First-principles data

* purple gold (AuAl2), point defect Ni_{Al}, 1 in every 16 substituted: rSCAN (remark: doubtful: it includes the strain energy of another functional's geometry) energy of substitution 1.40 eV
* Al3As2Sb (P1), point defect Zn_{Al} (site 4 of 6), 1 in every 12 substituted: SevenNet-0 (machine-learned potential) energy of substitution 0.21 eV